r²SCAN run on InAl4P4As (space group I-4) finished: polycrystalline shear wave velocity = 3.829 km/s, Θ_D (elastic) = 453.3 K
HSE06 run on Co2Si3 (space group P-4c2) (remark: doubtful: it includes the strain energy of another functional's geometry) finished: formation energy per atom = -0.11 eV atom⁻¹
HISS+SOC run on Au2Pb5 (space group R-3m), at 1.5 GPa finished: mean density of states in a window of roughly ±0.2 eV centred on E_F = 0.358 states/eV per atom
HSE06 run on K2NiBr4 (space group I4/mmm) finished: calculated band gap E_g = 2.32 eV
LDA run on AgAuZnGeTe4 (space group I-4) (remark: doubtful: it includes the strain energy of another functional's geometry) finished: formation energy per atom = 0.06 eV atom⁻¹
HSE06 run on Fe5PtNi2 (space group I4/mmm) finished: V/N = 12.6 Å3/atom
SCAN run on BaLaTi2S5 (space group P4/mmm) finished: calculated band gap E_g = 0.00 eV
HSE06 run on r-boron nitride (space group R3m), at 1.5 GPa finished: CBM effective mass = 0.47 m_0